## VNbO4 in Pmma, no spin
r2SCAN+rVV10 results
remark: doubtful: it includes the strain energy of another functional's geometry
energy relative to the ferromagnetically initialized configuration: 528.0 meV per V atom